DFT results

Compound & Space group & Case & Method & Remark & Result \\
\hline
O added to a regular As-As bond near the interface of Al$_2$O$_3$ on the As-terminated (001) face of GaAs & - & distance from interface 1 1.0 Å, within GaAs, upper (001) face ending in As and adjoining Al$_2$O$_3$ & HISS & one site in one model; the passivant doesn't stay bonded at the defect; the defect moves or rebonds away from this site; includes a wider rearrangement of the stack; not checked against measurements & reaction energy ΔE of passivation by atom exchange with O$_2$ molecules, for a Fermi level in the middle of the GaAs band gap (ΔE < 0 if exothermic) -2.23 eV; passivation reaction energy (negative if exothermic) from H2O, releasing H2 (Fermi level at mid-gap of GaAs) 0.53 eV \\
wurtzite GaN & P63mc & Fe on Ga's site next to Mg on Ga's site, charge -1, Cs symmetry, local vibrational mode: the 3rd highest of 3, in a phonon gap & r2SCAN meta-GGA & its lab check passed, but had no case like this & Δω$_{harm}$ (²⁴Mg → ²⁶Mg at the defect Mg) -5.0 cm^-1 \\
MgO & - & (Na$_{\mathrm{Mg}}$–v$_{\mathrm{Mg}}$) defect complex, charge -1, spin 1, about C2v symmetry, nucleus: Mg with 6 O at 2.02 to 2.16 Å, 2.02 Å from the atom with the most spin, mean of 2 alike & r2SCAN on HSE06 geometries & - & e²qQ/h for ²⁵Mg 3.58 MHz; atomic spin population (Voronoi partitioning) -0.005 electrons \\
polar Pca2₁ Hf$_{0.5}$Zr$_{0.5}$O$_2$ containing Zn on 3.12% of cation sites together with compensating O-site vacancies on 1.56% of O sites & - & Zr$_{16}$Hf$_{15}$ZnO$_{63}$ SQS supercell, one configuration, matched to the polar phase's (001) plane at 0% biaxial strain, own lowest-energy orientation & r2SCAN meta-GGA & not checked against measurements & total energy difference with respect to the Pca2_1 ferroelectric film 0.0 meV per formula unit \\
OH overlayer on Ir(100) & - & 1.19 nm² of surface per periodic cell & optB88-vdW//rev-vdW-DF2 & at best metastable in rev-vdW-DF2 & mean energy of formation per adsorbate from H$_2$O(g) and H$_2$(g) at 15.1 per nm² 0.02 eV \\
clean silver (111) surface & - & ordered monolayer of the sulfonic acid C8H18O3S (R-SO3H → RSO3* + ½ H2, R = octyl), packing density 3.97 molecules/nm², 2 per supercell & r2SCAN+rVV10 on rev-vdW-DF2 geometries & this kind of calculation missed its lab check; such changes were mostly too negative & work function difference (coated minus uncoated) -0.99 eV \\
reaction Co(acac)3* → Co(acac)2* + acac* on Si-terminated CoSi2(111) precovered with 5.4 Cl per nm² & - & 1.49 nm² cell, acac: acetylacetonate & harmonic transition-state theory on RPBE//rev-vdW-DF2 & the barrier may be far too high, as the path may not begin at the reactant's lowest pose; a lower path may have been missed; DFT didn't follow the whole path; may be too fast, as any rise to the separated fragments isn't counted & decadic logarithm of the reactive sticking coefficient at 300 °C in the absence of blocking by the layer -29.1 \\
interstitial H in amorphous In-Ga-Zn oxide (In:Ga:Zn = 3:1:2) & - & 168-atom sample no. 7 & HISS + transition-state theory with r2SCAN prefactors & a learned potential made the glass; the activation energy is too high, to judge by measurements & log10 of the defect diffusion coefficient in cm²/s for charge state +1 at 100 °C -19.3; log10 of the defect diffusion coefficient in cm²/s for charge state +1 at 200 °C -15.4; log10 of the defect diffusion coefficient in cm²/s for charge state +1 at 300 °C -12.8; log10 of the defect diffusion coefficient in cm²/s for charge state +1 at 400 °C -11.0 \\
a-SiO$_2$ surface at a coverage of 4.1 OH/nm² & - & band of the rock of CH3 bonded to N (the 3rd highest in wavenumber of 4 such; 2 modes per cell) at the reacting site after the step O-H* + SiMe2(NMe2)2 → O-SiMe(NMe2)2* + CH4, cell covering 1.5 square nanometres & r2SCAN+rVV10 & not checked against measurements; one small patch, and a learned potential made the glass; the product may have lower forms & IR intensity per cell from the dynamic dipole normal to the surface 61 km/mol \\
HCHO* → HCO* + H* on Mo(110) precovered with 1.7 C$_6$H$_6$/nm² & - & 1.75 nm² of surface per periodic cell & r2SCAN+rVV10//rev-vdW-DF2 & the same calculation in rev-vdW-DF2 missed its lab check on clean surfaces' barriers; any barrier to entering the layer is left out & transition-state energy relative to the gas-phase reactant -2.27 eV \\
ordered ZnSe$_{0.25}$S$_{0.75}$ & P$\bar{4}$3m & point defect Te$_{\mathrm{S}}$, alloy with ordered site occupancies & DD-RSH-CAM & - & distance between Te and its nearest neighbor Se in the +2 charge state 2.63 Å; off-center displacement of Te (charge state +2) 0.55 Å; distance between Te and its nearest neighbor Zn in the +1 charge state 2.61 Å; off-center displacement of Te (charge state +1) 0.06 Å; distance between Te and its nearest neighbor Zn in the 0 charge state 2.58 Å; off-center displacement of Te (charge state 0) 0.00 Å \\
indium zinc oxide (amorphous, 1 In per 2 Zn) & - & O atom (bonded to 1 In and 3 Zn at 1.93 to 2.47 Å), non-defective cell, melt-quench realization 4 & r2SCAN meta-GGA & such values missed their lab check; a learned potential made the glass & ¹⁷O C_Q -1.71 MHz; asymmetry parameter η of the electric field gradient tensor 0.64 \\
an O vacancy with added Cl near the interface of monoclinic HfO2(001) on amorphous SiO2 & - & 0.2 Å into the monoclinic HfO2 from interface 1 & r2SCAN meta-GGA & one site in one model; the defect moves or rebonds away from this site; includes a wider rearrangement of the stack; its depth differs with its charge; not checked against measurements & Cl binding energy at fixed charge state q = +1 (free-atom reference, positive = bound) 4.87 eV; Cl binding energy at fixed charge state q = 0 (free-atom reference, positive = bound) 2.87 eV; Cl binding energy at fixed charge state q = -1 (free-atom reference, positive = bound) 4.18 eV; binding energy (positive if bound) relative to a free Cl atom (Fermi level at the VBM of monoclinic HfO2) 0.06 eV; binding energy (positive if bound) relative to a free Cl atom (Fermi level at mid-gap of monoclinic HfO2) 2.36 eV; binding energy (positive if bound) relative to a free Cl atom (Fermi level at the CBM of monoclinic HfO2) 4.18 eV \\
monoclinic ZrO$_2$ & - & (Ge$_{\mathrm{Zr}}$–Hf$_{\mathrm{Zr}}$) defect complex, charge +1, spin 1/2, about C1 symmetry, nucleus: Ge with 6 O at 1.85 to 2.15 Å, part of the defect, 2.88 Å from the atom with the most spin & PBEsol on HSE06 geometries & - & ⁷³Ge quadrupolar coupling constant -19.9 MHz; atomic spin population (Voronoi partitioning) -0.002 electrons \\
hydroxylated m-HfO$_2$($\bar{1}$11) with 2.3 terminal OH, 2.3 bridging OH and 2.3 H$_2$O per nm² & - & C atom (in C8H25N4Sn; bonded to 3 H and N; C-N 1.45 Å; one of 6 alike) of reacted Sn(NMe2)4 (turned into C8H25N4Sn (with H from the slab, on Hf and O)), adsorbate coverage of 0.76 per nm² & PBEsol ΔSCF on r2SCAN+rVV10 geometries & not checked against measurements; other products may be lower & C 1s core-level shift (CLS) referenced to C with 3 H and one N as bonded neighbors in the isolated Sn(NMe2)4 molecule -0.79 eV \\
the aqueous cleavage of the Zn-Se bond of Zn(OH)(H2O)2-SeH (a cluster model of ZnSe) by acid hydrolysis with H3O⁺ & - & 3 further explicit waters, etchant at 1 mol/L, hydrolysis & LC-ωPBE-D3(BJ)/SMD//B3LYP-D4 & this method missed its lab check; includes the metal's uptake of water; the metal may hold too few waters & Gibbs free energy of the reactant complex relative to the separated reactants at 25 °C -37.7 kJ mol⁻¹; Gibbs energy of the activated complex for zinc–selenium bond rupture minus that of the isolated reactants at 25 °C 13.6 kJ mol⁻¹; relative Gibbs energy of the post-reaction complex (25 °C, separated reactants as zero) -5.5 kJ mol⁻¹ \\